Computed values

Formula  Space group  System  Method  Remark  Result  experiment
orthorhombic ordered W0.5Mo0.5GeSi  Amm2  neutral missing Ge atom (next to 2 Ge, 2 Mo, 3 Si and 3 W), 36-atom host supercell, chemical potentials taken from the elemental phases  r²SCAN+SOC  doubtful: it includes the strain energy of another functional's geometry  defect formation enthalpy ΔHf 1.74 eV  -
tetragonal LiMn2Se4  I41/amd  -  GGA-PBE  -  mean density of states in a window of roughly ±0.4 eV centred on EF 0.479 states/eV per atom; DOS spin polarization near EF 42.75 %; maximum atom-resolved spin moment 3.447 Bohr magnetons  -
Ti4Mo2AlSn  R-3m  neutral Sn-on-Mo antisite, 32-atom cell  WC  -  mean density of states in a window of roughly ±0.4 eV centred on EF 0.673 states/eV per atom  -
tetragonal BaMg2Zn2Si3  P-4m2  neutral missing Si atom (5-fold site), 32-atom host supercell, chemical potentials taken from the elemental phases  GGA-PBEsol  -  defect formation enthalpy ΔHf 1.29 eV  -
B2 MgAg  Pm-3m  -  GGA-PBE  doubtful: it includes the strain energy of another functional's geometry  formation energy from the elements -0.24 eV/atom  formation enthalpy = -37.6 kJ/mol (B2)
tetragonal gamma-LiAlO2 (001)  -  d_slab = 4.7 Å  GGA-PBEsol  -  electron affinity χ 2.59 eV  -
hexagonal HfMoN2 (11-20)  P-6m2  d_slab = 6.0 Å  MACE-MPA-0 (machine-learned potential)  -  specific surface energy 1.22 J/m^2  -
Bi2TeSSe  -  sheet  GGA-PBE  -  IP 5.95 eV  -
monoclinic ordered Sc0.4In0.2Al0.4N  C2/m  -  DFT-LDA  doubtful: it includes the strain energy of another functional's geometry  formation energy from the elements -1.50 eV/atom  -
tetragonal ordered In0.5Ga0.25Al0.25Sb  P-4m2  neutral antisite Ga on the Sb sublattice (next to 2 Ga and 2 In), simulation box of 32 atoms  GGA-PBE  -  calculated gap between the highest occupied and lowest unoccupied levels 0.000 eV  -
cubic NiSbS (001)  P213  d_slab = 5.9 Å  r²SCAN  -  specific surface energy 0.54 J/m^2  -
triclinic Te4Se5  P1  -  SevenNet-l3i5+D3(BJ) (machine-learned potential)  doubtful: the cell and its end members may not have kept one structure  mixing enthalpy (reference states: Te and Se, both in space group P3121) -23.42 meV/atom  -
rhombohedral SiC (11-20)  R-3m  d_slab = 6.1 Å  DFT-LDA  -  average nearest-neighbour interatomic distance 1.657 Å; distance between the top and bottom atomic planes of the slab 4.577 Å; minimum distance between any two atoms 1.341 Å  -
rh-In2O3  -  -  GGA-PBEsol  -  unit-cell parameter a 5.512 Å; c 14.54 Å; mass density 7.231 g/cc; average nearest-neighbour interatomic distance 2.131 Å; minimum distance between any two atoms 2.131 Å  a = 5.487, c = 14.51 Å (α, corundum), density = 7.31 g/cm³ (rhombohedral, calculated from the unit cell)
orthorhombic ordered PdGe0.5Si0.5  Pmn21  -  PET-OMat-S (machine-learned potential)  -  lowest optical phonon frequency at Γ (imaginary shown as negative) 82.75 cm^-1  -
MnBi2Te4  R-3m  I substituting for Te (next to 3 Mn), 1 in 16  PBE+D3(BJ)  -  unit-cell parameter a 4.276 Å; c 40.49 Å; average of the 3 shortest interatomic distances from the doping site 3.004 Å; relative change in volume per atom 0.199 %  -